{"compound": "a-InGaZnO4 functionalized with OH at 6.9 groups/nm²", "system": "Cl atom (in Cl3Hf; bonded to Hf, and to Ga of the surface) of the adsorbed product of the step O-H* + HfCl4 → O-HfCl3* + HCl, coverage 0.86 per nm²", "method": "r2SCAN ΔSCF on r2SCAN+rVV10 geometries", "remark": "its lab check passed, but had no case like this; one small patch, and a learned potential made the glass; the surface is metastable, as it has a lower form; the product may have lower forms", "Cl 2p3/2 binding energy (referenced to the vacuum level of the adsorbate-free surface, calibrated to one measured line) [eV]": 203.99}
{"compound": "amorphous SiO2 with 4.1 OH per 100 Å² of surface", "system": "reaction O-H* + MoO2Cl2 → O-MoO2Cl* + HCl at a full inhibitor layer of ethanol (bound by EtOH + OH* → C2H5O* + H2O; 3.4 per nm²), less one molecule per cell,, 1.45 nm² cell, gas at 10 Pa", "method": "transition-state theory on optB88-vdW//r2SCAN+rVV10", "remark": "not checked against measurements; one patch of a glass that a learned potential made; the slab has a lower form; with estimated vibrations", "log10(net TOF / s⁻¹) at 250 °C, without competing reactions": 0.3, "log10(net TOF / s⁻¹) at 400 °C, without competing reactions": 0.2, "log10(net TOF / s⁻¹) at 550 °C, without competing reactions": 0.1}